Calculated properties

We ran PBEsol on a neutral ruthenium vacancy (next to 6 Sn and 3 U) in trigonal URuSn (space group P31m) (supercell of 27 atoms) and found that its mean outward shift of the defect site's first shell of neighbours is -0.049 Å and its largest shift of a host atom is 0.187 Å.
We ran PBEsol on a neutral silicon antisite on the cobalt site (next to 8 Co) in cubic Co3Si (space group Fm-3m) (supercell of 32 atoms) and found that its mean outward shift of the defect site's first shell of neighbours is -0.068 Å and its largest shift of a host atom is 0.068 Å.
We ran r2SCAN on a neutral scandium vacancy in cubic Sc6Sn2O (space group Fm-3m) (supercell of 36 atoms) and found that its mean outward shift of the defect site's first shell of neighbours is 0.122 Å and its largest shift of a host atom is 0.129 Å.
When a neutral nitrogen vacancy in cubic K2NaCoN6O12 (space group Fm-3) (supercell of 44 atoms) is calculated with r2SCAN, the mean outward shift of the defect site's first shell of neighbours is -0.605 Å and the largest shift of a host atom is 1.052 Å.
We ran r2SCAN on a neutral molybdenum vacancy in cubic Mo3Ru (space group Pm-3n) (supercell of 32 atoms) and found that its mean outward shift of the defect site's first shell of neighbours is -0.054 Å and its largest shift of a host atom is 0.129 Å.
We ran rVV10 on a neutral Se vacancy (next to 1 Mo and 2 V) in MoVSe4 (space group Pmma) (24-atom cell) and found that its mean outward shift of the defect site's first shell of neighbours is 0.192 Å and its largest shift of a host atom is 0.511 Å.
When a neutral yttrium antisite on the iridium site in monoclinic Y3Ir2Ga9 (space group C2/m) (supercell of 28 atoms) is calculated with r2SCAN, the mean outward shift of the defect site's first shell of neighbours is 0.104 Å and the largest shift of a host atom is 0.261 Å.
We ran r2SCAN on a neutral manganese antisite on the iron site (next to 2 Mn and 6 Si) in trigonal MnFeSi (space group P3m1) (supercell of 36 atoms) (remark: not the ground state; doubtful) and found that its mean outward shift of the defect site's first shell of neighbours is 0.057 Å and its largest shift of a host atom is 0.069 Å.
We ran r2SCAN on a neutral phosphorus vacancy (8-fold site) in monoclinic ordered Rb1.5K0.5CuP (space group Pm) (supercell of 32 atoms) and found that its mean outward shift of the defect site's first shell of neighbours is -0.036 Å and its largest shift of a host atom is 0.408 Å.
When a neutral gold vacancy (4-fold site) in tetragonal Ba2Au3Ga4Ge (space group P-4m2) (supercell of 30 atoms) is calculated with r2SCAN, the mean outward shift of the defect site's first shell of neighbours is 0.226 Å and the largest shift of a host atom is 0.282 Å.
We ran rVV10 on a neutral indium vacancy (site 3 of 6) in trigonal ordered In0.75Ga0.25Te0.375Se0.625 (space group P3m1) (supercell of 48 atoms) and found that its mean outward shift of the defect site's first shell of neighbours is -0.262 Å and its largest shift of a host atom is 0.609 Å.
We ran r2SCAN+D3(BJ) on a neutral sulfur antisite on the tungsten site (site 2 of 2) in trigonal ordered NbWS3.5Te0.5 (space group P3m1) (supercell of 36 atoms) and found that its mean outward shift of the defect site's first shell of neighbours is 0.078 Å.
We ran r2SCAN on a neutral magnesium vacancy in cubic Mg2HfO4 (space group Fd-3m) (supercell of 28 atoms) and found that its mean outward shift of the defect site's first shell of neighbours is 0.199 Å and its largest shift of a host atom is 0.253 Å.
When a neutral tantalum vacancy (6-fold site) in tetragonal Sr2Ta5O9 (space group P4/mmm) (supercell of 32 atoms) is calculated with r2SCAN, the mean outward shift of the defect site's first shell of neighbours is 0.120 Å and the largest shift of a host atom is 0.510 Å.
We ran r2SCAN on a neutral scandium vacancy in orthorhombic Sc2HfS4 (space group Cmmm) (supercell of 28 atoms) and found that its mean outward shift of the defect site's first shell of neighbours is 0.028 Å and its largest shift of a host atom is 0.072 Å.
We ran r2SCAN on a neutral aluminum vacancy in rhombohedral Hf5Al2N3 (space group R-3m) (supercell of 40 atoms) and found that its mean outward shift of the defect site's first shell of neighbours is -0.013 Å and its largest shift of a host atom is 0.051 Å.
When a neutral palladium vacancy in orthorhombic K2PdF3Cl (space group Amm2) (supercell of 28 atoms) is calculated with r2SCAN, the mean outward shift of the defect site's first shell of neighbours is 0.351 Å and the largest shift of a host atom is 0.764 Å.
We ran r2SCAN on a neutral Cd vacancy in LaAgCdP2 (space group P3m1) (45-atom cell) and found that its mean outward shift of the defect site's first shell of neighbours is 0.023 Å and its largest shift of a host atom is 0.119 Å.
When a neutral Zn-on-Zr antisite in ZrZn3 (space group Pm-3m) (32-atom cell) is calculated with r2SCAN, the mean outward shift of the defect site's first shell of neighbours is -0.030 Å and the largest shift of a host atom is 0.030 Å.
When a neutral cadmium vacancy (site 1 of 6) in trigonal ordered Cd0.75Zn0.25S (space group P3m1) (supercell of 48 atoms) is calculated with r2SCAN, the mean outward shift of the defect site's first shell of neighbours is -0.163 Å and the largest shift of a host atom is 0.185 Å.
We ran r2SCAN on a neutral copper vacancy in monoclinic RbNaCuP (space group P21/m) (supercell of 32 atoms) and found that its mean outward shift of the defect site's first shell of neighbours is 0.197 Å and its largest shift of a host atom is 0.580 Å.
We ran r2SCAN on a neutral sodium antisite on the aluminum site in tetragonal Na2H4AlO4Cl (space group P4/nmm) (supercell of 48 atoms) and found that its mean outward shift of the defect site's first shell of neighbours is 0.433 Å and its largest shift of a host atom is 0.433 Å.
When a neutral Hf vacancy (site 3 of 3) in Hf3TaNb3C7 (space group Cm) (42-atom cell) is calculated with r2SCAN, the mean outward shift of the defect site's first shell of neighbours is 0.080 Å and the largest shift of a host atom is 0.093 Å.
We ran r2SCAN on a neutral hafnium vacancy in orthorhombic HfWSi (space group Pnma) (supercell of 24 atoms) and found that its mean outward shift of the defect site's first shell of neighbours is -0.059 Å and its largest shift of a host atom is 0.157 Å.
When a neutral tungsten vacancy (site 3 of 3) in monoclinic W3Si5C8 (space group Cm) (supercell of 32 atoms) is calculated with r2SCAN, the mean outward shift of the defect site's first shell of neighbours is 0.001 Å and the largest shift of a host atom is 0.156 Å.
We ran r2SCAN on a neutral Y-on-Ga antisite in Y2Ir3Ga (space group R-3m) (48-atom cell) and found that its mean outward shift of the defect site's first shell of neighbours is 0.102 Å and its largest shift of a host atom is 0.113 Å.
We ran PBEsol on a neutral rhodium vacancy in cubic TiRhCo4 (space group F-43m) (supercell of 24 atoms) (remark: doubtful) and found that its mean outward shift of the defect site's first shell of neighbours is -0.001 Å and its largest shift of a host atom is 0.004 Å.
We ran r2SCAN on a neutral sodium antisite on the silver site in tetragonal Na2AgPO4 (space group I-42m) (supercell of 32 atoms) and found that its mean outward shift of the defect site's first shell of neighbours is -0.023 Å and its largest shift of a host atom is 0.033 Å.
When a neutral zinc antisite on the tantalum site in tetragonal Ta2FeIr2NiZn2 (space group P-4m2) (supercell of 32 atoms) is calculated with PBEsol, the mean outward shift of the defect site's first shell of neighbours is -0.026 Å and the largest shift of a host atom is 0.062 Å.
When a neutral vanadium vacancy in rhombohedral TiVO3 (space group R32) (supercell of 40 atoms) is calculated with r2SCAN (remark: not the ground state), the mean outward shift of the defect site's first shell of neighbours is 0.124 Å and the largest shift of a host atom is 0.179 Å.
We ran r2SCAN on a neutral niobium antisite on the aluminum site (next to 3 Al, 12 Fe and 1 Nb) in trigonal NbFe8Al3 (space group P3m1) (supercell of 36 atoms) and found that its mean outward shift of the defect site's first shell of neighbours is 0.010 Å and its largest shift of a host atom is 0.056 Å.
When a neutral barium antisite on the strontium site in tetragonal BaSr4Ca4 (space group I4/mmm) (supercell of 27 atoms) is calculated with r2SCAN, the mean outward shift of the defect site's first shell of neighbours is 0.024 Å and the largest shift of a host atom is 0.044 Å.